DFT results

Si<sub>6</sub>Sn<sub>3</sub>Ge<sub>2</sub>C (P3)
functional: PBE0
remark: doubtful: it includes the strain energy of another functional's geometry
energy of mixing from Si2SnGe and Si2SnC in the P31m structure: 36.31 meV/atom